First-principles data

CaYIr4 (F-43m, #216) by DFT (r2SCAN) → cell volume per atom 17.8 Å³/atom
(210)-oriented cubic perovskite barium lead oxide surface by r²SCAN+rVV10 → E_surf 1.19 J m-2
Ba3TaNbO7 (I4mm, #107), neutral O monovacancy, under oxygen-rich conditions by DFT (r2SCAN) → defect formation energy 6.15 eV
(101)-oriented InAsS4 surface (I-4, #82) by r²SCAN+rVV10 (remark: may be polar) → E_surf 0.46 J m-2